DFT results

- gallium aluminum arsenide Ga<sub>4</sub>Al<sub>3</sub>As<sub>7</sub> (Cm), neutral V<sub>As</sub> center (site 7 of 7), 28-atom supercell, elemental reference states: PBEsol (remark: doubtful: it includes the strain energy of another functional's geometry) formation energy 2.74 eV
- Ti-Mg compound TiMg (Pm-3m): PET-OMat-S (machine-learned potential) volume 18.8 Å³/atom
- Cd3SeTe2 (Imm2), (010) surface, 6.7 Å film: PBEsol+D3(BJ) electron affinity 3.92 eV
- delta′-Ti2N (I41/amd), C substituting for N, 1 in 10: LDA density of states within about 0.4 eV of the Fermi level 0.506 states/eV per atom
- PbLiOI(010) (C2/m), thickness t = 8.1 Å: r2SCAN+rVV10 ionization energy 5.61 eV
- Ag-In compound Ag<sub>2</sub>In<sub>3</sub> (P-3m1), (0001) surface plane, thickness t = 11.7 Å: PBEsol work function 4.09 eV
- CuPt-ordered GaInAs<sub>2</sub> (R3m), neutral As<sub>In</sub> center, 28-atom host supercell: PBEsol mean outward shift of the defect site's first shell of neighbours -0.016 Å, largest shift of a host atom 0.092 Å
- W-Mo compound W<sub>2</sub>Mo (Fmmm), (010) surface plane, thickness t = 6.7 Å: PBEsol mean distance to the nearest neighbour 2.663 Å, distance between the film's outermost nuclei 4.300 Å, shortest distance between two atoms 2.661 Å
- cobalt palladium silicide CoPdSi<sub>2</sub> (P2<sub>1</sub>), (100) surface plane, thickness t = 4.6 Å: MACE-MPA-0 (machine-learned potential) surface energy 1.04 J/m2
- In, (110) film, about 13 Å thick, with W for the outermost In: LDA work function 5.32 eV
- NaO<sub>3</sub>Cl(001) (P2<sub>1</sub>/m), thickness t = 6.2 Å: revTPSS (remark: doubtful: it includes the strain energy of another functional's geometry) surface energy 0.06 J/m2
- Ru-Co-Pt-Ni compound RuCoPtNi (P4mm): r²SCAN density of states within about 0.2 eV of the Fermi level 0.937 states/eV per atom, mean Fermi velocity 3.341 10⁵ m/s, spin polarisation near the Fermi level -22.12 %, largest spin moment on one atom 1.870 μB